BaPdBi2 (space group No. 63) by PBEsol → ΔE_f -0.69 eV per atom